At the r2SCAN-L level, hexagonal Al3Pt2 (P63/mmc) (under an applied pressure of 3 GPa) shows a density of states within about 0.2 eV of the Fermi level of 0.406 states/eV per atom.
At the PBEsol level, orthorhombic CoNb (Pmma) shows a density of states within about 0.2 eV of the Fermi level of 1.070 states/eV per atom and a mean Fermi velocity of 3.204 10⁵ m/s.
According to r2SCAN+SOC, ZrHf4Co (P4/mmm) (+2.4% uniaxial strain along [001], other dimensions held) has a density of states within about 0.2 eV of the Fermi level of 1.087 states/eV per atom.
According to WC, Cd2Sn2STe3 (P4/mmm) (on the lattice of Pb2Sn2STe3) has a density of states within about 0.2 eV of the Fermi level of 0.225 states/eV per atom.
At the r²SCAN level, tetragonal CuNb (P4/mmm) shows a density of states within about 0.2 eV of the Fermi level of 0.845 states/eV per atom and a mean Fermi velocity of 5.185 10⁵ m/s.
According to LDA, tetragonal AlMn (P4/mmm) has a density of states within about 0.2 eV of the Fermi level of 0.644 states/eV per atom, a mean Fermi velocity of 4.243 10⁵ m/s, a spin polarisation near the Fermi level of -38.07 % and a largest spin moment on one atom of 2.020 μB. Measurements on AlMn (τ, P4/mmm) find an ordered moment of 1.94 μB (for Mn).
According to BEEF-vdW, trigonal LiP2Pd2Sm (P-3m1) (+1.2% uniaxial deformation along [1-100]) has a density of states within about 0.2 eV of the Fermi level of 1.458 states/eV per atom, a spin polarisation near the Fermi level of 66.41 % and a largest spin moment on one atom of 5.368 μB.
According to AM05, tetragonal Au2LaLi2 (I4/mmm) has a density of states within about 0.2 eV of the Fermi level of 0.467 states/eV per atom.
At the SCAN level, tetragonal PdSb3Sc2 (P-4m2) (biaxially strained by -0.75% in the (001) plane) shows a density of states within about 0.2 eV of the Fermi level of 0.580 states/eV per atom.
At the PBEsol level, tetragonal CoFe3Ni4 (P4/mmm) (applied [100]–[001] shear of +4.5%) (remark: doubtful) shows a density of states within about 0.2 eV of the Fermi level of 0.764 states/eV per atom, a spin polarisation near the Fermi level of -45.59 % and an energy relative to the unstrained cell of 10.02 meV/atom.
According to LDA, FeGaIn (Pmmm) has a density of states within about 0.2 eV of the Fermi level of 0.722 states/eV per atom, a mean Fermi velocity of 4.071 10⁵ m/s and a largest spin moment on one atom of 0.000 μB.
According to LDA, monoclinic Mo2S3Se3Ta (Cm) (biaxially strained by +0.5% in the (001) plane) has a density of states within about 0.2 eV of the Fermi level of 0.353 states/eV per atom.
According to WC, monoclinic As2AuIn (C2/m) (biaxially strained by -0.8% in the (001) plane) has a density of states within about 0.2 eV of the Fermi level of 0.248 states/eV per atom and a mean Fermi velocity of 8.851 10⁵ m/s.
At the rMS-RPBEl level, tetragonal CdPb2SSe2 (I4mm) (biaxially strained by -1.6% in the (001) plane) shows a density of states within about 0.2 eV of the Fermi level of 0.045 states/eV per atom.
According to r²SCAN, Hf2W7 (P-3m1) (-3% biaxial strain in the (0001) plane) has a density of states within about 0.2 eV of the Fermi level of 0.589 states/eV per atom, an energy relative to the unstrained cell of 31.36 meV/atom and a mean in-plane stress, positive in tension of -10.22 GPa.
According to BEEF-vdW, rhombohedral AgIr2LiO6 (R3) has a density of states within about 0.2 eV of the Fermi level of 0.651 states/eV per atom.
At the r²SCAN level, tetragonal ordered MnGe0.5Sn0.5 (P4/mmm) (remark: not the ground state) shows a density of states within about 0.2 eV of the Fermi level of 0.663 states/eV per atom, a mean Fermi velocity of 3.808 10⁵ m/s, a spin polarisation near the Fermi level of -39.65 % and a largest spin moment on one atom of 2.783 μB.
According to r²SCAN, monoclinic O6RbRh3 (C2/m) has a density of states within about 0.2 eV of the Fermi level of 0.789 states/eV per atom.
At the r²SCAN level, Y2AuPd3 (P4mm) (+1.5% uniaxial strain along [100], other dimensions held) (remark: doubtful) shows a density of states within about 0.2 eV of the Fermi level of 0.384 states/eV per atom.
At the HSE06 level, tetragonal Al2Au2Sr (P4/nmm) shows a density of states within about 0.2 eV of the Fermi level of 0.367 states/eV per atom.
At the LDA level, trigonal AlCoNi (P3m1) shows a density of states within about 0.2 eV of the Fermi level of 0.984 states/eV per atom, a spin polarisation near the Fermi level of -50.15 % and a largest spin moment on one atom of 1.644 μB.
At the optB88-vdW level, trigonal Se2Te2TiZr (P-3m1) shows a density of states within about 0.2 eV of the Fermi level of 0.308 states/eV per atom.
At the r2SCAN+D3(BJ)-ATM level, tetragonal CuGa2PtSr (P4/nmm) (biaxially strained by +0.5% in the (001) plane) (remark: doubtful) shows a density of states within about 0.2 eV of the Fermi level of 0.465 states/eV per atom.
At the LDA level, hexagonal Fe5Mo (P-62m) shows a density of states within about 0.2 eV of the Fermi level of 1.175 states/eV per atom and a largest spin moment on one atom of 0.000 μB.
At the PBEsol level, monoclinic AgCu6Ni (P2/m) (under an applied pressure of 2.5 GPa) shows a density of states within about 0.2 eV of the Fermi level of 0.364 states/eV per atom.
At the r²SCAN level, Ca2Au2Cu3 (C2/m) (-1.2% uniaxial strain along [001]) shows a density of states within about 0.2 eV of the Fermi level of 0.300 states/eV per atom, an energy relative to the unstrained cell of 0.659 meV/atom and a uniaxial stress, positive in tension of -0.856 GPa.
According to LDA, cubic AlNiPtRu (F-43m) has a density of states within about 0.2 eV of the Fermi level of 1.455 states/eV per atom and a mean Fermi velocity of 1.602 10⁵ m/s.
At the PBEsol level, tetragonal Ag3BiSe4 (I-42m) shows a density of states within about 0.2 eV of the Fermi level of 0.558 states/eV per atom.
According to r²SCAN, orthorhombic Ga4Zr3 (Immm) (under biaxial strain of +1% in the (001) plane, other dimensions fixed) has a density of states within about 0.2 eV of the Fermi level of 0.426 states/eV per atom, an energy relative to the unstrained cell of 3.046 meV/atom and a mean in-plane stress, positive in tension of 2.730 GPa.
At the r2SCAN+D3(BJ) level, tetragonal GaSe (I4/mmm) shows a density of states within about 0.2 eV of the Fermi level of 0.096 states/eV per atom.
According to PBEsol, BeCu4S5 (R3m) has a density of states within about 0.2 eV of the Fermi level of 0.625 states/eV per atom.
According to r2SCAN-L, orthorhombic HfSn2 (Cmcm) has a density of states within about 0.2 eV of the Fermi level of 0.360 states/eV per atom.